Simulation summary

a mean-field microkinetic model on optB88-vdW//rev-vdW-DF2 (worse than guessing on published processes) run on Ru(COD)(CO)3/H2 thermal ALD process for Ru on Ru(0001), doses: 10 Pa for 2 s then 100 Pa for 10 s, with 5 s purges, cod: 1,5-cyclooctadiene (remark: this model missed its lab check; the model has no sink for the precursor's carbon, so any that stays limits growth; no growth of Ru; that may be false, as this functional puts deposition too far uphill) finished: net Ru growth per cycle (100 °C) = 0.00 atoms/nm²